## (10-10) ScMgPd2Ga2 surface in P-3m1, #164, PdGa termination above ScMg
r2SCAN results
surface energy: 1.6 J/m2

## coesite (SiO2), Si-site B, site 8f at 0.22 0.41 0.46
r²SCAN with HSE06 band edges results
remark: further charges may be stable
zero phonon line (electron capture at charge 0): 5.04 eV
relaxation energy (electron capture at charge 0): 1.47 eV
mean phonon energy (electron capture at charge 0): 104 meV
lower bound on the Huang Rhys factor (electron capture at charge 0): 14.2
classical barrier to nonradiative capture (electron capture at charge 0): 2.17 eV
emission peak if radiative (electron capture at charge 0): 3.57 eV

## (100) half-Heusler LiAlSi surface, Si termination above LiAl, from the bulk band edges
HSE06 results
electron affinity: 4.5 eV

## MoO(P2O7) in C2/m, #12
r²SCAN+rVV10 results
layer spacing in the crystal: 7.41 Å
shortest contact between layers: 2.88 Å

## (10-2) MgFe(CO3)2 surface in P-1, #2, 2 O termination above MgFeC2O2
r²SCAN+U results
tensile surface stress averaged over directions: 1.5 N/m

## (010) ScFe4Si2 surface in Pnnm, #58, half a plane of Sc termination above Fe
r2SCAN results
work function: 3.8 eV

## GeSiO4 in P3121, Cl on O's site, site 6c at 0.13 0.72 0.79
r²SCAN with HSE06 band edges results
unpaired electrons (charge +1): 0.00
unpaired electrons (charge 0): 1
unpaired electrons (charge -1): 0.00

## YAlS3 in Pnma, (010) surface, ending in half a plane of Al over S
r2SCAN results
theoretical gap at face: 2.56 eV